Simulation summary

Al3B2P2As3 (R3m), biaxially strained by -3% in the (11-20) plane / PBE / energy relative to the unstrained cell 22.36 meV/atom / mean in-plane stress, positive in tension -6.525 GPa
LiF (Fm-3m), +0.5% biaxial strain in the (001) plane / PET-OMAD-S (machine-learned potential) / energy relative to the unstrained cell 0.185 meV/atom / mean in-plane stress, positive in tension 0.726 GPa